At the DFT-r2SCAN level, Heusler Co2FeGe (Fm-3m) shows an electronic density of states at the Fermi level N(EF) of 0.15 per eV per atom. At the DFT-r2SCAN level, Tl3Cr2HfSe6 (C2/m) shows an electronic density of states at the Fermi level N(EF) of 0.20 per eV per atom. According to DFT-r2SCAN, Sc4GaSiO (Cmcm) has an electronic density of states at the Fermi level N(EF) of 0.58 per eV per atom. At the DFT-r2SCAN level, ScNiBC (P4/nmm) shows an electronic density of states at the Fermi level N(EF) of 0.17 per eV per atom.